Formula	Symmetry	Case	Functional	Remark	Result	observed
Heusler Co2MnGa	Fm-3m	-	SOGGA	-	N(E) within ~0.4 eV of EF 0.754 states/eV per atom; spin polarisation of the electronic states near the Fermi level 53.40 %; largest on-site spin moment 2.702 Bohr magnetons	ordered moment = 3 μB (L21, for Mn)
RuGeSi	P4/nmm	(001) surface, 10.7 Å film	rev-vdW-DF2	doubtful	N(E) within ~0.2 eV of EF 0.325 states/eV per atom	-
lead titanate	P2₁/m	point defect V_Pb (q = 0), supercell size: 30 atoms, reference: pure elements	GGA-PBEsol	doubtful: it relaxed to a cell whose proportions differ from the given one's by over 8%	E_f 4.07 eV	-
tantalum telluride Ta₂Te₃	P2₁/m	atomically thin sheet, 2 ML	SCAN+rVV10	-	N(E) within ~0.2 eV of EF 0.322 states/eV per atom	-
TaRh	P21/m	Nb substituting for Ta, 1 in 16	HSE	-	N(E) within ~0.4 eV of EF 0.530 states/eV per atom	-
Ta-Ir-Zn compound TaIrZn₂	F4̄3m	-	GGA-PBEsol	without LO-TO splitting	maximum zone-center phonon frequency (no LO-TO splitting) 196 cm⁻¹	-
lithium technetium fluoride LiTcF₆	Fm3̄m	point defect Hᵢ (q = 0), supercell size: 32 atoms, reference: pure elements	r²SCAN	doubtful: a missing or small moment may come from starting with too little spin, or none	E_f 3.07 eV	-
TiNbCN	I4₁md	point defect Sb_Nb, substitution level 1/8	HSE	-	N(E) within ~0.4 eV of EF 0.240 states/eV per atom	-
α-titanium trichloride	-	atomically thin sheet, 2 ML	r2SCAN+D3(BJ)	-	geometric thickness (center to center of the outermost atoms) 8.631 Å; average layer-to-layer distance 5.852 Å	-
platinum germanide Pt₈Ge	I4/mmm	-	GGA-PBEsol	-	N(E) within ~0.2 eV of EF 1.016 states/eV per atom; shear modulus (VRH average) 55.95 GPa; Young's modulus (Voigt–Reuss–Hill average) 156.9 GPa; elastic stiffness coefficient c11 378.9 GPa; elastic stiffness coefficient c12 191.6 GPa; elastic stiffness coefficient c13 238.2 GPa	-
Ge₆Si₅C₃	Cm	point defect P_C (next to 4 Ge), substitution level 1/6	BEEF-vdW	-	N(E) within ~0.4 eV of EF 0.123 states/eV per atom	-
Ca₃AsP₂	P6̄2m	point defect Ga_As, substitution level 1/6	SCAN+rVV10	-	net μ_spin per cell 2 Bohr magnetons; largest on-site spin moment 0.347 Bohr magnetons	-
Rh-Ga compound Rh₃Ga₄	R3̄m	point defect Au_Rh (14-fold site), substitution level 1/12	WC	doubtful: it includes the strain energy of another functional's geometry	substitutional energy 1.14 eV	-
molybdenum bismuth fluoride MoBiF₆	R3̄	point defect Pb_Bi, substitution level 1/4	r²SCAN	-	substitutional energy -0.46 eV	-
In-Sn-Bi compound InSnBi	I4mm	(100) surface plane, 7.2 Å slab	SOGGA	-	vacuum work function 3.81 eV	-
ordered CdSe₀.₇₅Te₀.₂₅	Amm2	point defect Sb_Te, substitution level 1/4	AM05	doubtful: it includes the strain energy of another functional's geometry	substitutional energy 1.59 eV	-
InGaAs2	I-42d	(110) surface, 8.3 Å film	HSE	-	E_surf 0.58 J m-2	-
(100)-oriented CsHSe surface	P2₁/m	9.5 Å slab	HSE	-	CBM depth below vacuum 1.26 eV	-
barium sulfide Ba₂S	P4/nmm	point defect V_Ba (q = 0) (5-fold site), 24-atom host supercell	HISS	-	N(E) within ~0.4 eV of EF 0.498 states/eV per atom	-
lanthanum rhodium zinc silicide La₂Rh₃ZnSi₄	P4̄m2	point defect V_Zn (q = 0), 40-atom host supercell	GGA-PBEsol	-	N(E) within ~0.4 eV of EF 0.639 states/eV per atom	-
Mg-La-Zn compound MgLaZn	P6̄2m	-	MACE-MPA-0 (machine-learned potential)	-	incompressibility 43 GPa	-
Pt-Al compound Pt₇Al	Fm3̄m	-	HSE	-	N(E) within ~0.4 eV of EF 0.770 states/eV per atom	-
Mn-Pt-Ni compound Mn₄Pt₄Ni₅	I4/m	-	GGA-PBEsol	not the ground state	formation energy from the elements -0.14 eV/atom	-
triiron aluminide	I4/mmm	-	PBEsol+DMFT	-	largest lasting magnetic moment of any d shell in the paramagnetic regime 2.201 Bohr magnetons; largest instantaneous d-electron local moment 2.533 Bohr magnetons	-